Relaxed structures from a DFT study of interstitial Ga at the Lomer edge dislocation in Si (Fd-3m)

They can include metastable forms and reference structures, such as a clean host or a free molecule. Learned potentials proposed many of the starting structures, and made any amorphous part.

The defect in the dipole's cell (GaSi560, charge +1), relaxed in r2SCAN:
561
Lattice="19.118 -19.3038 -1.9265 19.1181 19.3038 1.9234 0 0 15.3992" pbc="T T T"
Si 27.351 -6.09 -0.074
Si 19.201 -17.249 -0.002
Si 21.217 -15.868 -0.002
Si 17.396 -15.837 -0.002
Si 15.892 -11.68 -0.001
Si 19.626 -11.741 -0.002
Si 23.464 -11.74 -0.004
Si 12.125 -11.555 -0.001
Si 25.447 -10.383 -0.007
Si 10.194 -10.291 -0.001
Si 14.049 -10.293 -0.001
Si 17.782 -10.32 -0.002
Si 21.55 -10.348 -0.004
Si 8.273 -6.473 -0.001
Si 12.113 -6.473 -0.002
Si 15.821 -6.312 -0.002
Si 19.519 -6.197 -0.003
Si 23.371 -6.176 -0.002
Si 31.307 -6.049 -0.006
Si 10.193 -5.239 -0.001
Si 6.491 -5.024 -0.001
Si 13.894 -5.023 -0.002
Si 17.569 -4.814 -0.003
Si 21.377 -4.802 -0.004
Si 25.247 -4.731 -0.036
Si 33.359 -4.738 -0.005
Si 29.362 -4.568 -0.045
Si 9.002 -1.247 -0.001
Si 11.382 -1.246 -0.001
Si 5.413 -0.767 -0.001
Si 14.969 -0.764 -0.003
Si 1.546 -0.71 -0.001
Si 18.835 -0.706 -0.005
Si 35.916 -0.664 -0.006
Si 22.684 -0.634 -0.023
Si 26.64 -0.515 -0.034
Si 31.996 -0.518 -0.019
Si 18.857 -18.591 1.924
Si 17.581 -14.483 1.924
Si 21.394 -14.499 1.923
Si 19.533 -13.107 1.923
Si 23.395 -13.141 1.922
Si 15.826 -12.992 1.924
Si 10.194 -9.012 1.924
Si 14.048 -9.01 1.924
Si 17.779 -8.985 1.923
Si 21.544 -8.959 1.922
Si 25.437 -8.955 1.922
Si 29.328 -8.949 1.922
Si 8.262 -7.747 1.924
Si 12.125 -7.747 1.924
Si 15.891 -7.623 1.924
Si 19.623 -7.562 1.923
Si 23.465 -7.577 1.922
Si 27.379 -7.528 1.922
Ga 27.296 -4.491 1.922
Si 10.191 -3.994 1.924
Si 6.584 -3.724 1.924
Si 13.797 -3.724 1.924
Si 17.367 -3.461 1.923
Si 21.164 -3.441 1.923
Si 25.03 -3.268 1.922
Si 33.519 -3.349 1.922
Si 29.436 -3.045 1.923
Si 8.504 -2.478 1.924
Si 11.878 -2.479 1.924
Si 4.991 -2.099 1.925
Si 15.387 -2.096 1.923
Si 19.166 -2.047 1.924
Si 22.934 -1.952 1.922
Si 35.602 -2.016 1.922
Si 27.003 -1.814 1.922
Si 31.69 -1.844 1.922
Si 7.939 1.892 1.924
Si 12.446 1.893 1.924
Si 3.939 2.019 1.924
Si 16.445 2.022 1.923
Si 20.297 2.066 1.923
Si 24.096 2.111 1.923
Si 34.528 2.109 1.922
Si 27.622 2.483 1.922
Si 31.002 2.482 1.923
Si 10.193 3.107 1.924
Si 6.044 3.34 1.924
Si 14.34 3.341 1.924
Si 18.282 3.443 1.924
Si 22.109 3.469 1.924
Si 25.7 3.727 1.923
Si 32.925 3.725 1.922
Si 29.312 3.996 1.922
Si 8.258 7.474 1.923
Si 12.136 7.475 1.922
Si 16.039 7.569 1.924
Si 19.879 7.564 1.923
Si 23.613 7.625 1.923
Si 27.38 7.749 1.923
Si 10.198 8.912 1.919
Si 14.059 8.931 1.923
Si 17.956 8.957 1.924
Si 21.724 8.985 1.923
Si 25.456 9.011 1.923
Si 23.683 12.992 1.922
Si 16.124 13.132 1.922
Si 19.982 13.107 1.923
Si 18.122 14.498 1.923
Si 21.932 14.487 1.923
Si 19.202 -17.249 3.849
Si 21.218 -15.868 3.848
Si 15.892 -11.68 3.849
Si 19.626 -11.741 3.848
Si 23.464 -11.74 3.848
Si 12.125 -11.555 3.849
Si 10.194 -10.291 3.849
Si 14.049 -10.293 3.849
Si 17.782 -10.32 3.849
Si 21.55 -10.348 3.848
Si 8.273 -6.473 3.849
Si 12.113 -6.473 3.849
Si 15.821 -6.312 3.849
Si 19.519 -6.197 3.849
Si 23.371 -6.176 3.846
Si 10.193 -5.239 3.849
Si 6.491 -5.024 3.849
Si 13.894 -5.024 3.849
Si 17.569 -4.814 3.849
Si 21.378 -4.802 3.849
Si 9.002 -1.246 3.849
Si 11.382 -1.246 3.849
Si 5.413 -0.767 3.85
Si 14.968 -0.764 3.849
Si 35.916 -0.664 3.85
Si 7.546 0.543 3.849
Si 12.837 0.544 3.849
Si 3.607 0.667 3.85
Si 16.774 0.671 3.849
Si 30.508 1.247 3.847
Si 28.124 1.252 3.846
Si 10.194 4.567 3.849
Si 6.169 4.736 3.849
Si 14.218 4.738 3.849
Si 18.108 4.812 3.849
Si 21.925 4.822 3.85
Si 25.607 5.027 3.848
Si 33.016 5.026 3.847
Si 29.312 5.241 3.848
Si 8.232 6.029 3.849
Si 12.156 6.03 3.849
Si 16.107 6.169 3.849
Si 19.973 6.199 3.849
Si 23.679 6.313 3.848
Si 27.391 6.475 3.848
Si 31.233 6.474 3.847
Si 17.96 10.346 3.849
Si 21.726 10.32 3.848
Si 25.457 10.294 3.848
Si 14.066 10.365 3.849
Si 16.043 11.733 3.849
Si 19.882 11.741 3.848
Si 23.614 11.681 3.848
Si 12.138 11.813 3.849
Si 22.126 15.842 3.848
Si 18.313 15.865 3.849
Si 20.321 17.252 3.848
Si 17.397 -15.836 3.85
Si 25.447 -10.383 3.852
Si 27.351 -6.09 3.919
Si 31.307 -6.049 3.851
Si 25.247 -4.731 3.88
Si 33.359 -4.738 3.85
Si 29.362 -4.568 3.889
Si 1.546 -0.71 3.85
Si 18.834 -0.706 3.852
Si 22.684 -0.634 3.869
Si 26.64 -0.515 3.879
Si 31.996 -0.518 3.864
Si 20.63 0.731 3.856
Si 24.505 0.782 3.852
Si 34.12 0.783 3.854
Si 18.853 -18.593 5.773
Si 17.582 -14.482 5.775
Si 21.394 -14.499 5.773
Si 19.533 -13.106 5.774
Si 23.395 -13.141 5.774
Si 15.826 -12.992 5.773
Si 10.193 -9.012 5.774
Si 14.048 -9.01 5.774
Si 17.779 -8.985 5.774
Si 21.546 -8.957 5.773
Si 25.434 -8.957 5.782
Si 29.33 -8.951 5.783
Si 8.262 -7.747 5.774
Si 12.125 -7.747 5.774
Si 15.891 -7.623 5.774
Si 19.623 -7.563 5.774
Si 23.466 -7.573 5.778
Si 27.378 -7.545 5.836
Si 10.193 -3.994 5.774
Si 6.583 -3.723 5.774
Si 13.802 -3.723 5.774
Si 17.382 -3.459 5.774
Si 21.206 -3.434 5.776
Si 25.147 -3.32 5.792
Si 33.473 -3.341 5.776
Si 29.326 -3.087 5.791
Si 8.504 -2.479 5.774
Si 11.881 -2.479 5.774
Si 4.988 -2.099 5.774
Si 15.396 -2.097 5.773
Si 19.189 -2.051 5.774
Si 23.035 -2.006 5.778
Si 35.578 -2.018 5.773
Si 27.053 -1.889 5.781
Si 31.587 -1.883 5.776
Si 7.939 1.892 5.774
Si 12.446 1.893 5.774
Si 3.939 2.019 5.775
Si 16.445 2.023 5.775
Si 20.294 2.068 5.781
Si 24.095 2.11 5.78
Si 34.531 2.111 5.778
Si 27.623 2.482 5.773
Si 31.002 2.481 5.773
Si 10.192 3.107 5.774
Si 6.045 3.34 5.774
Si 14.34 3.341 5.774
Si 18.28 3.445 5.777
Si 22.108 3.469 5.776
Si 25.7 3.726 5.773
Si 32.925 3.725 5.772
Si 29.313 3.996 5.772
Si 8.258 7.474 5.775
Si 12.136 7.475 5.775
Si 16.038 7.57 5.774
Si 19.879 7.565 5.774
Si 23.613 7.625 5.773
Si 27.38 7.749 5.773
Si 10.198 8.912 5.779
Si 14.059 8.932 5.775
Si 17.956 8.957 5.774
Si 21.724 8.985 5.773
Si 25.457 9.011 5.773
Si 23.683 12.992 5.773
Si 16.124 13.132 5.775
Si 19.982 13.107 5.774
Si 18.122 14.498 5.774
Si 21.932 14.487 5.773
Si 19.2 -17.25 7.698
Si 21.216 -15.87 7.697
Si 17.394 -15.839 7.698
Si 15.892 -11.68 7.698
Si 19.627 -11.739 7.698
Si 23.462 -11.743 7.701
Si 12.125 -11.555 7.698
Si 25.442 -10.385 7.706
Si 10.194 -10.291 7.699
Si 14.049 -10.293 7.698
Si 17.781 -10.32 7.699
Si 21.55 -10.348 7.698
Si 8.273 -6.473 7.699
Si 12.113 -6.472 7.699
Si 15.823 -6.311 7.698
Si 19.525 -6.195 7.698
Si 23.391 -6.167 7.699
Si 27.35 -6.033 7.707
Si 31.28 -6.035 7.699
Si 10.193 -5.239 7.699
Si 6.491 -5.024 7.699
Si 13.896 -5.023 7.699
Si 17.574 -4.816 7.698
Si 21.389 -4.807 7.699
Si 25.283 -4.742 7.701
Si 33.343 -4.74 7.699
Si 29.317 -4.573 7.701
Si 9.002 -1.246 7.699
Si 11.383 -1.246 7.699
Si 5.412 -0.767 7.699
Si 14.973 -0.765 7.698
Si 1.543 -0.71 7.7
Si 18.843 -0.708 7.699
Si 22.711 -0.656 7.703
Si 35.908 -0.665 7.698
Si 26.66 -0.536 7.703
Si 31.97 -0.535 7.702
Si 7.546 0.542 7.699
Si 12.839 0.543 7.699
Si 3.605 0.666 7.699
Si 16.779 0.668 7.698
Si 20.647 0.718 7.7
Si 24.523 0.771 7.699
Si 34.105 0.772 7.698
Si 28.123 1.248 7.697
Si 30.505 1.247 7.697
Si 10.194 4.567 7.699
Si 6.169 4.736 7.699
Si 14.219 4.737 7.7
Si 18.107 4.813 7.7
Si 21.925 4.823 7.7
Si 25.608 5.026 7.698
Si 33.016 5.026 7.697
Si 29.312 5.24 7.698
Si 8.232 6.028 7.7
Si 12.157 6.029 7.701
Si 16.106 6.17 7.7
Si 19.973 6.199 7.699
Si 23.68 6.313 7.698
Si 27.391 6.474 7.697
Si 31.233 6.474 7.697
Si 17.959 10.346 7.699
Si 21.726 10.32 7.698
Si 25.457 10.294 7.698
Si 14.064 10.365 7.7
Si 16.043 11.732 7.701
Si 19.882 11.741 7.699
Si 23.614 11.681 7.698
Si 12.138 11.814 7.708
Si 22.12 15.843 7.698
Si 18.297 15.867 7.699
Si 20.313 17.251 7.698
Si 18.853 -18.593 9.622
Si 17.581 -14.482 9.621
Si 21.391 -14.502 9.622
Si 19.533 -13.106 9.622
Si 23.391 -13.146 9.622
Si 15.826 -12.992 9.623
Si 10.193 -9.011 9.624
Si 14.048 -9.01 9.623
Si 17.78 -8.984 9.623
Si 21.547 -8.956 9.622
Si 25.445 -8.938 9.622
Si 29.316 -8.93 9.622
Si 8.262 -7.747 9.624
Si 12.125 -7.747 9.623
Si 15.891 -7.623 9.623
Si 19.624 -7.562 9.622
Si 23.466 -7.572 9.622
Si 27.375 -7.489 9.622
Si 10.193 -3.993 9.624
Si 6.583 -3.723 9.624
Si 13.803 -3.723 9.623
Si 17.384 -3.46 9.622
Si 21.21 -3.434 9.622
Si 25.159 -3.337 9.622
Si 33.468 -3.341 9.622
Si 29.315 -3.105 9.622
Si 8.505 -2.479 9.623
Si 11.881 -2.479 9.624
Si 4.987 -2.1 9.624
Si 15.398 -2.098 9.623
Si 19.192 -2.052 9.623
Si 23.048 -2.017 9.622
Si 35.573 -2.02 9.621
Si 27.056 -1.893 9.622
Si 31.575 -1.892 9.622
Si 7.939 1.892 9.623
Si 12.447 1.893 9.623
Si 3.938 2.019 9.624
Si 16.448 2.021 9.623
Si 20.301 2.062 9.623
Si 24.102 2.105 9.623
Si 34.525 2.106 9.621
Si 27.623 2.481 9.621
Si 31.003 2.481 9.622
Si 10.193 3.105 9.624
Si 6.044 3.338 9.623
Si 14.343 3.338 9.623
Si 18.284 3.442 9.623
Si 22.113 3.465 9.623
Si 25.701 3.725 9.622
Si 32.925 3.725 9.622
Si 29.313 3.994 9.622
Si 8.258 7.476 9.625
Si 12.137 7.473 9.628
Si 16.038 7.571 9.624
Si 19.879 7.566 9.623
Si 23.613 7.625 9.623
Si 27.38 7.748 9.622
Si 10.201 8.911 9.633
Si 14.058 8.932 9.626
Si 17.955 8.957 9.624
Si 21.724 8.985 9.623
Si 25.457 9.011 9.623
Si 23.682 12.993 9.623
Si 16.115 13.136 9.624
Si 19.979 13.108 9.623
Si 18.116 14.497 9.624
Si 21.93 14.487 9.623
Si 19.201 -17.249 11.547
Si 21.216 -15.87 11.547
Si 17.397 -15.836 11.545
Si 15.892 -11.68 11.548
Si 19.626 -11.74 11.547
Si 23.462 -11.743 11.543
Si 12.125 -11.556 11.548
Si 25.442 -10.385 11.538
Si 10.194 -10.291 11.548
Si 14.049 -10.293 11.548
Si 17.781 -10.32 11.547
Si 21.55 -10.348 11.546
Si 8.273 -6.473 11.549
Si 12.113 -6.472 11.548
Si 15.823 -6.311 11.548
Si 19.525 -6.195 11.547
Si 23.391 -6.167 11.545
Si 27.35 -6.033 11.537
Si 31.28 -6.034 11.545
Si 10.193 -5.238 11.548
Si 6.491 -5.024 11.549
Si 13.896 -5.023 11.548
Si 17.574 -4.816 11.547
Si 21.389 -4.806 11.546
Si 25.283 -4.742 11.543
Si 33.343 -4.74 11.546
Si 29.317 -4.573 11.543
Si 9.002 -1.246 11.548
Si 11.383 -1.246 11.548
Si 5.412 -0.767 11.549
Si 14.973 -0.765 11.547
Si 1.543 -0.71 11.549
Si 18.843 -0.708 11.546
Si 22.711 -0.656 11.542
Si 35.908 -0.665 11.545
Si 26.661 -0.536 11.542
Si 31.97 -0.536 11.542
Si 7.545 0.542 11.548
Si 12.839 0.543 11.548
Si 3.605 0.666 11.549
Si 16.779 0.668 11.547
Si 20.647 0.718 11.545
Si 24.523 0.771 11.546
Si 34.105 0.772 11.544
Si 28.123 1.248 11.546
Si 30.505 1.247 11.547
Si 10.195 4.566 11.548
Si 6.168 4.735 11.548
Si 14.221 4.734 11.548
Si 18.108 4.813 11.546
Si 21.925 4.822 11.546
Si 25.608 5.026 11.547
Si 33.016 5.025 11.547
Si 29.312 5.24 11.547
Si 8.232 6.027 11.548
Si 12.16 6.023 11.548
Si 16.107 6.168 11.548
Si 19.973 6.199 11.547
Si 23.68 6.313 11.547
Si 27.391 6.474 11.547
Si 31.233 6.474 11.546
Si 17.958 10.347 11.549
Si 21.725 10.32 11.548
Si 25.457 10.294 11.547
Si 14.061 10.368 11.549
Si 16.04 11.733 11.549
Si 19.88 11.741 11.548
Si 23.614 11.681 11.547
Si 12.134 11.818 11.549
Si 22.119 15.843 11.548
Si 18.295 15.868 11.548
Si 20.311 17.25 11.548
Si 27.378 -7.545 13.408
Si 18.857 -18.591 13.472
Si 17.581 -14.483 13.472
Si 21.393 -14.499 13.472
Si 19.533 -13.107 13.472
Si 23.394 -13.142 13.47
Si 15.826 -12.992 13.473
Si 10.193 -9.012 13.473
Si 14.048 -9.01 13.473
Si 17.779 -8.985 13.472
Si 21.546 -8.957 13.471
Si 25.434 -8.957 13.462
Si 29.33 -8.951 13.461
Si 8.262 -7.747 13.473
Si 12.125 -7.747 13.473
Si 15.891 -7.623 13.472
Si 19.623 -7.563 13.471
Si 23.466 -7.573 13.466
Si 10.193 -3.993 13.473
Si 6.583 -3.723 13.473
Si 13.802 -3.723 13.473
Si 17.382 -3.459 13.471
Si 21.206 -3.434 13.469
Si 25.146 -3.32 13.452
Si 33.473 -3.341 13.469
Si 29.326 -3.086 13.453
Si 8.504 -2.479 13.473
Si 11.881 -2.479 13.473
Si 4.988 -2.099 13.474
Si 15.396 -2.097 13.472
Si 19.189 -2.05 13.471
Si 23.035 -2.006 13.467
Si 35.578 -2.018 13.47
Si 27.053 -1.889 13.464
Si 31.587 -1.883 13.468
Si 7.939 1.892 13.473
Si 12.446 1.893 13.473
Si 3.939 2.019 13.473
Si 16.446 2.022 13.472
Si 20.294 2.068 13.464
Si 24.095 2.11 13.466
Si 34.531 2.11 13.464
Si 27.623 2.482 13.47
Si 31.002 2.481 13.472
Si 10.193 3.106 13.473
Si 6.044 3.339 13.473
Si 14.341 3.339 13.473
Si 18.281 3.445 13.47
Si 22.108 3.468 13.47
Si 25.7 3.726 13.472
Si 32.925 3.725 13.471
Si 29.313 3.996 13.472
Si 8.258 7.476 13.472
Si 12.138 7.472 13.469
Si 16.039 7.569 13.473
Si 19.88 7.564 13.472
Si 23.613 7.625 13.472
Si 27.38 7.748 13.472
Si 10.201 8.91 13.464
Si 14.059 8.931 13.471
Si 17.956 8.956 13.473
Si 21.724 8.985 13.472
Si 25.457 9.011 13.472
Si 23.682 12.993 13.472
Si 16.115 13.136 13.473
Si 19.979 13.108 13.473
Si 18.116 14.497 13.473
Si 21.93 14.487 13.473
Si 7.546 0.543 15.398
Si 12.837 0.544 15.398
Si 3.607 0.667 15.399
Si 16.774 0.67 15.397
Si 20.63 0.731 15.389
Si 24.505 0.782 15.393
Si 34.12 0.783 15.389
Si 30.508 1.247 15.398
Si 28.124 1.252 15.397
Si 10.194 4.567 15.398
Si 6.169 4.736 15.398
Si 14.219 4.737 15.398
Si 18.108 4.812 15.397
Si 21.925 4.822 15.396
Si 25.607 5.027 15.396
Si 33.016 5.026 15.396
Si 29.312 5.241 15.397
Si 8.232 6.028 15.396
Si 12.157 6.029 15.396
Si 16.107 6.168 15.398
Si 19.973 6.199 15.397
Si 23.679 6.313 15.397
Si 27.391 6.475 15.397
Si 31.233 6.474 15.396
Si 17.959 10.346 15.397
Si 21.725 10.32 15.397
Si 25.457 10.294 15.397
Si 14.065 10.365 15.396
Si 16.043 11.732 15.396
Si 19.882 11.741 15.397
Si 23.614 11.681 15.397
Si 12.138 11.813 15.39
Si 22.12 15.843 15.397
Si 18.297 15.867 15.397
Si 20.313 17.251 15.397
